With LAK on r2SCAN geometries, we obtain for Si₃Ge (P-4m2) containing 1.5×10²¹ Tl atoms/cm³ in place of 4.17% of the Si atoms (ordered alloy, neutral dopant supercell, mm2 site bonded to 2 Si and 2 Ge, cell not relaxed after doping (undoped r2SCAN lattice), no spin-orbit) (remark: not checked against measurements) a computed host E_g without dopants of 0.929 eV.
Calculations on 2H-MoTe₂ (P63/mmc) with 12.5% of the Mo atoms replaced by V (1.6×10²¹ cm⁻³) (layered bulk, periodic dopants (q = 0), undoped r2SCAN+rVV10 cell, w/o SOC) with LAK on r2SCAN+rVV10 geometries (remark: not checked against measurements) yield a computed host E_g without dopants of 0.942 eV.
With r2SCAN meta-GGA, we obtain for the Fd-3m germanium host with cadmium impurities at 3.12% occupancy of the Ge site (1.4×10²¹ cm⁻³) (periodic arrangement of neutral dopant atoms, undoped bulk r2SCAN cell dimensions, without spin-orbit coupling, E_CBM evaluated at L) (remark: not checked against measurements; the band edge that is followed isn't the host's outermost in this method) a computed host E_g without dopants of 0.448 eV.
With HSE06 on r2SCAN+rVV10 geometries, we obtain for HfS2 (P-3m1) with P on 5.56% of the S sites (1.7×10²¹ cm⁻³) (bulk layered crystal, periodic array of neutral dopants, at the undoped r2SCAN+rVV10 lattice, no spin-orbit coupling) (remark: not checked against measurements) a computed host E_g without dopants of 1.851 eV and a computed HOMO–LUMO gap of the doped supercell over the sampled k-points of 0.427 eV.